Computed values

compound, system, method, remark, "core-level Te 3d5/2 binding energy (from the vacuum level, calibrated to one measured line) [eV]"
gaseous diisopropyltellurium (Te(iPr)2), "Te atom (bonded to 2 C), isolated molecule", RPBE ΔSCF on r2SCAN+rVV10 geometries, "its lab check passed, but lacked some of these elements; its calibration, in a metal, may not carry over", 578.81
gaseous bis(tert-butyl)tellurium (Te(tBu)2), "Te atom (bonded to 2 C), isolated molecule", RPBE ΔSCF on r2SCAN+rVV10 geometries, "its lab check passed, but lacked some of these elements; its calibration, in a metal, may not carry over", 578.58